Calculated properties

| Formula | Case | Method | Remark | net Rh growth per cycle at 100 °C [atoms/nm²] | net Rh growth per cycle at 200 °C [atoms/nm²] |
|---|---|---|---|---|---|
| Rh growth on Rh(111) by thermal ALD with alternating pulses of Rh(acac)3 and NH₃ | doses: 10 Pa for 2 s then 100 Pa for 10 s, with 5 s purges, acac: acetylacetonate | a mean-field microkinetic model on r2SCAN+rVV10//rev-vdW-DF2 (worse than guessing on published processes) | this model missed its lab check; the model has no sink for the precursor's carbon, so any that stays limits growth; the slab's lower magnetic state isn't used; no growth of Rh, with solid C favoured; that may be false, as this functional puts deposition too far uphill | 0.00 | 0.00 |